Calculated properties

With HSE06, we obtain for Co2Cu3Pd3 (space group Pmmm) (superlattice, 1/1 stacking) (remark: doubtful: it relaxed to a cell whose proportions differ from the given one's by over 8%) a N(E) within ~0.4 eV of EF of 0.238 states/eV per atom, a degree of spin polarisation around EF of -18.50 % and a largest local magnetic moment (spin contribution) of 2.622 μB.

Calculations on CdMgSeTe (space group Cm) (superlattice, 4/4 stacking) with PBEsol yield a N(E) within ~0.4 eV of EF of 0.182 states/eV per atom.

Calculations on Nb2C (diniobium carbide) (space group P-3m1) with r2SCAN yield a N(E) within ~0.4 eV of EF of 0.421 states/eV per atom.

Calculations on CrHfSeZr (space group Amm2) (superlattice, 1/1 stacking) with r2SCAN (remark: doubtful: a missing or small moment may come from starting with too little spin, or none) yield a N(E) within ~0.4 eV of EF of 0.586 states/eV per atom.

Calculations on Al3CuPtRu (space group Cmmm) (superlattice, 2/2 stacking) with PBEsol yield a N(E) within ~0.4 eV of EF of 0.311 states/eV per atom.

Calculations on B4CoCr4Ni (space group Pmmn) (superlattice, 2/2 stacking) with r2SCAN yield a N(E) within ~0.4 eV of EF of 0.650 states/eV per atom.

Calculations on Co4FeGa2Zn (space group P4/mmm) with PBEsol yield a N(E) within ~0.4 eV of EF of 0.651 states/eV per atom, a degree of spin polarisation around EF of -7.15 %, a largest local magnetic moment (spin contribution) of 2.694 μB, a magnetocrystalline anisotropy per atom (positive favours an easy axis over an easy plane) of 0.009 meV per atom, a Ku of 0.130 MJ/m³ and an atomic orbital magnetic moment (most magnetic element) of 0.051 μB.

With r2SCAN, we obtain for GeTi2 (space group I4/mcm) (remark: doubtful: the average over energy may be far from the value at the Fermi level itself, and can even change the other way) a N(E) within ~0.4 eV of EF of 0.566 states/eV per atom.

Calculations on Al2CLu6O (space group P4/mmm) (superlattice, 2/2 stacking) with r2SCAN-L yield a N(E) within ~0.4 eV of EF of 0.443 states/eV per atom.

Calculations on LaIr2AsSi (space group I4mm) with r2SCAN yield a N(E) within ~0.4 eV of EF of 0.397 states/eV per atom.

Calculations on SSeTi (space group Imma) (superlattice, 1/1 stacking) with HLE17 yield a N(E) within ~0.4 eV of EF of 0.218 states/eV per atom.

With OFR2, we obtain for Au2Ga (space group Pnma) (remark: doubtful: the cells may differ in a second way, such as a distortion that only some of them made, so their differences needn't come from the stated change) a N(E) within ~0.4 eV of EF of 0.267 states/eV per atom.

Calculations on CdGe2MgP4 (space group R3m) (superlattice, 1/1 stacking) with AM05 yield a N(E) within ~0.4 eV of EF of 0.219 states/eV per atom.

Calculations on CuHf2PdTi2 (space group Cmmm) (superlattice, 1/1 stacking) with vdW-DF-C09 yield a N(E) within ~0.4 eV of EF of 0.703 states/eV per atom.

With SCAN, we obtain for ZrPd2Zn (space group P63/mmc) a N(E) within ~0.4 eV of EF of 0.515 states/eV per atom.

Calculations on Ti4PdCu (space group Cmmm) with LDA yield a N(E) within ~0.4 eV of EF of 0.795 states/eV per atom.